PET-MAD-S 1.6 (machine-learned potential) predicts that ZrWSiN [R3m, rhombohedral] (remark: doubtful: it relaxed to a cell whose proportions differ from the given one's by over 8%) has a V/N of 13.9 Å³ per atom.